DFT results

## Hf5TiCr2N8 (I4/mmm)
SCAN results
magnetic moment per atom: 0.15 μ_B/atom